Compound & Space group & Case & Theory & Remark & Atomic spin population (Voronoi partitioning) [electrons] & Atomic p spin population ρp (PAW sphere) [electrons] & d-orbital spin population in the atom's PAW sphere [electrons] \\
\hline
diamond cubic Si & Fd-3m & In on Si's site, charge 0, spin 1/2, about Cs symmetry, nucleus: Si with 3 Si at 2.33 to 2.35 Å and 1 In at 2.53 Å, 4.13 Å from the atom with the most spin, mean of 2 alike & HSE06 & the cell is far too small for this state & 0.026 & 0.011 & 0.001 \\